DFT results

According to MEAM (force field), L12 Ni₃Fe (-4.5% equibiaxial strain in (001), other strain components zero) has an energy relative to the unstrained structure of 68.24 meV atom⁻¹ and an average of the two in-plane principal stresses (tension taken as positive) of -24.25 GPa.
According to MACE-MPA-0 (machine-learned potential), tetragonal BaNi2As2 in I4/mmm (-1.5% uniaxial strain along [001]) has an energy relative to the unstrained structure of 0.601 meV atom⁻¹ and a longitudinal stress in uniaxial tension (+) or compression (−) of -0.649 GPa.
According to DFT (PBEsol), GeSi₅N₈ in I4̄ (-2% biaxial strain parallel to (110)) has an energy relative to the unstrained structure of 13.81 meV atom⁻¹ and an average of the two in-plane principal stresses (tension taken as positive) of -11.30 GPa.
At the MACE-MPA-0 (machine-learned potential) level, β′-MoO₃ (+1% equibiaxial strain in (001), other strain components zero) (remark: doubtful) shows an energy relative to the unstrained structure of 0.711 meV atom⁻¹ and an average of the two in-plane principal stresses (tension taken as positive) of 0.677 GPa.